Calculated properties

Formula	Space group	Case	Method	Remark	Result	experiment
Sc2SSe2	Immm	-	DFT (r2SCAN)	-	cell parameter a 3.738 Å; cell length b 5.403 Å; unit cell dimension c 11.53 Å; D_calc 3.994 g/cm^3; mean nearest-neighbour distance 2.633 Å; shortest Sc–X distance (X in the first shell) 2.603 Å	-
tetragonal Rb3AuCl2	I4/mmm	-	hybrid DFT (HSE06)	-	formation energy per atom -1.4 eV per atom	-
rhombohedral Cd3Zn2Se2Te3	R3m	-	DFT (r2SCAN)	-	theoretical band gap 0.6 eV	-
monoclinic LiK2Rb2F5	C2/m	-	DFT (r2SCAN)	without LO-TO splitting	highest phonon wavenumber at q = 0 (without LO–TO splitting) 381 cm⁻¹	-
zinc blende ZnTe	-	[001], [110] shear strain component = +4.5%	DFT (LDA)	doubtful	orientationally averaged electronic relative permittivity ε_r,∞ 9.209; n_avg (long-wavelength limit, mean over directions) 3.035	unstrained ZnTe (F-43m): electronic permittivity 7.3 (optical dielectric constant); unstrained ZnTe (cubic, F-43m): refractive index 2.719 (at 2000 nm)
tetragonal NaZn2GaO4	I-42m	+2% equibiaxial strain in (110)	DFT-PBEsol	-	V/N 12 Å³ per atom	-
orthorhombic YAlO3	Imma	-	hybrid DFT (HSE06)	-	Γ-point frequency of the computational cell's topmost phonon branch 780.0 cm⁻¹	-
rhombohedral MgCN2	R-3m	+1% equibiaxial strain in (11-20)	DFT-PBEsol	-	V/N 11 Å³ per atom	-